First-principles data

electron-impact dissociative attachment of SnH3F gas forming SnH3 and F⁻
functional: r²SCAN-D4//ωB97X-D3(BJ)
remark: not checked against measurements
minimum energy thermochemically required for the reaction at 0 K: 1.68 eV